Within hybrid DFT (HSE06), La3Y2GaO9 (space group P3m1, #156) is found to have a calculated band gap Eg of 2.66 eV.
Within MS0, Hf5Bi4 (space group I4/m, #87) ((001) in-plane biaxial strain of -1.6%) is found to have a calculated band gap Eg of 0.00 eV.